DFT results

With PBEsol, we obtain for the (11-20) surface of HgZn3STe3 (space group P3m1) (8.5 Å film) an electron affinity of 3.81 eV.
With HSE12, we obtain for Bi8HfIn7 (space group C2, monoclinic) (close pair) (remark: doubtful: it includes the strain energy of another functional's geometry) a pairwise interaction energy ΔE_int (positive = repulsive) of 0.455 eV.
Calculations on a (010)-oriented slab of Al2GaN3 (about 14 Å thick ({110} on the underlying cubic axes)) with r2SCAN yield a calculated Eg of 2.93 eV.
Calculations on Si_B (site 5 of 5) in kurgantaite B5CaClH2O10Sr (1 in 10) with r2SCAN yield a net μ_spin per cell of 0.999 μ_B and a maximum local spin moment of 0.242 μ_B.